Computed values

Task: estimate the PBEsol+Gutzwiller result for the zirconium molybdenum nitride ZrMo3N4 [Pm-3m, #221] (bands: pbesol).
Answer: mass enhancement in the Gutzwiller approximation 1.07, Sommerfeld coefficient γ per formula unit in the Gutzwiller approximation 12.4 mJ/(mol K²) and single-axis root-mean-square local moment of the most magnetic atom in the Gutzwiller approximation 1.634 μ_B

Task: estimate the PBEsol+Gutzwiller result for Pr4FeSn8 intermetallic [Pmm2, #25] (bands: pbesol) (remark: 4f moments left out).
Answer: mass enhancement in the Gutzwiller approximation 1.17, Sommerfeld coefficient γ per formula unit in the Gutzwiller approximation 29.8 mJ/(mol K²) and single-axis root-mean-square local moment of the most magnetic atom in the Gutzwiller approximation 1.84 μ_B

Q: What does PBEsol+Gutzwiller give for Fe3Rh intermetallic [P-6m2, #187] (bands: pbesol)?
A: The mass enhancement in the Gutzwiller approximation is 1.33, the Sommerfeld coefficient γ per formula unit in the Gutzwiller approximation is 21.1 mJ/(mol K²) and the single-axis root-mean-square local moment of the most magnetic atom in the Gutzwiller approximation is 1.92 μ_B.

Task: estimate the PBEsol+Gutzwiller result for Co3In2Sn2 intermetallic [Immm, #71] (bands: pbesol).
Answer: mass enhancement in the Gutzwiller approximation 1.25, Sommerfeld coefficient γ per formula unit in the Gutzwiller approximation 17.7 mJ/(mol K²) and single-axis root-mean-square local moment of the most magnetic atom in the Gutzwiller approximation 1.361 μ_B

Q: What does r2SCAN+Gutzwiller give for the titanium vanadium carbide TiV2C3 [Immm, #71]?
A: The mass enhancement in the Gutzwiller approximation is 1.08 and the single-axis root-mean-square local moment of the most magnetic atom in the Gutzwiller approximation is 1.68 μ_B.

Q: What does PBEsol+Gutzwiller give for Co3Ru [P-6m2] (bands: pbesol)?
A: The mass enhancement in the Gutzwiller approximation is 1.29, the Sommerfeld coefficient γ per formula unit in the Gutzwiller approximation is 30.1 mJ/(mol K²) and the single-axis root-mean-square local moment of the most magnetic atom in the Gutzwiller approximation is 1.51 μ_B.